{"formula": "C₁₅H₁₄FNO₂", "sg": "No. 5", "xc": "r²SCAN+rVV10", "ΔE_hull [meV atom⁻¹]": 245, "atomisation energy per atom [eV/atom]": 5.02, "mass density [g/cm^3]": 1.43}
{"formula": "CsTlCoCl4", "sg": "P21/m", "xc": "r²SCAN+U+rVV10", "ΔE_hull [meV atom⁻¹]": 13, "mass density [g/cm^3]": 4.30, "ΔE_f with SOC [eV/atom]": -1.446}
{"formula": "BeGe₂NiO₆", "sg": "No. 15", "xc": "r²SCAN+U", "ΔE_hull [meV atom⁻¹]": 66, "mass density [g/cm^3]": 4.74}
{"formula": "Br₄GeMg", "sg": "No. 12", "xc": "r²SCAN+rVV10", "ΔE_hull [meV atom⁻¹]": 14, "atomisation energy per atom [eV/atom]": 3.09, "mass density [g/cm^3]": 4.13}